{"formula": "PbCsCl₅", "sg": "Immm, No. 71", "xc": "r²SCAN+rVV10", "first-neighbor distance r(Pb–Cl) [Å]": 2.48, "first-neighbor distance r(Cs–Cl) [Å]": 3.61}
{"formula": "TaMnRu2", "sg": "P4/mmm", "xc": "r²SCAN", "first-neighbor distance r(Mn–Ru) [Å]": 2.68, "first-neighbor distance r(Ta–Ru) [Å]": 2.69}
{"formula": "MnCa₂Sb₂", "sg": "Cmc2₁, No. 36", "xc": "r²SCAN+rVV10", "first-neighbor distance r(Mn–Sb) [Å]": 2.72, "first-neighbor distance r(Ca–Sb) [Å]": 3.10}
{"formula": "Pd6In2B", "sg": "Fm-3m", "xc": "r²SCAN", "first-neighbor distance r(Pd–B) [Å]": 2.08, "first-neighbor distance r(Pd–In) [Å]": 2.89}
{"formula": "Ag₇Sr₂", "sg": "R-3m, No. 166", "xc": "r²SCAN", "Ag–Ag nearest-neighbor distance [Å]": 2.83, "first-neighbor distance r(Sr–Ag) [Å]": 3.31}
{"formula": "Al₂FeHf₆", "sg": "P-62m, No. 189", "xc": "r²SCAN", "first-neighbor distance r(Hf–Fe) [Å]": 2.57, "first-neighbor distance r(Hf–Al) [Å]": 2.92}
{"formula": "SnIrRhMg", "sg": "F-43m, No. 216", "xc": "r²SCAN", "first-neighbor distance r(Mg–Ir) [Å]": 2.73, "first-neighbor distance r(Rh–Sn) [Å]": 2.73}
{"formula": "Pt₅Ti", "sg": "Cmmm, No. 65", "xc": "r²SCAN", "first-neighbor distance r(Ti–Pt) [Å]": 2.70, "Pt–Pt nearest-neighbor distance [Å]": 2.73}
{"formula": "Rb2TlInF6", "sg": "R-3", "xc": "r²SCAN", "first-neighbor distance r(In–F) [Å]": 2.08, "first-neighbor distance r(Tl–F) [Å]": 2.69, "first-neighbor distance r(Rb–F) [Å]": 2.80}
{"formula": "LiYHf2N4", "sg": "Cmcm", "xc": "r²SCAN", "first-neighbor distance r(Li–N) [Å]": 1.87, "first-neighbor distance r(Hf–N) [Å]": 2.16, "first-neighbor distance r(Y–N) [Å]": 2.34}
{"formula": "Sm₄Si₂O₇Se₃", "sg": "I4₁/amd, No. 141", "xc": "r²SCAN", "first-neighbor distance r(Si–O) [Å]": 1.63, "first-neighbor distance r(Sm–O) [Å]": 2.34, "first-neighbor distance r(Sm–Se) [Å]": 2.93}
{"formula": "NiTiB₃", "sg": "Cmcm, No. 63", "xc": "r²SCAN", "B–B nearest-neighbor distance [Å]": 1.74, "first-neighbor distance r(Ni–B) [Å]": 2.06, "first-neighbor distance r(Ti–B) [Å]": 2.34}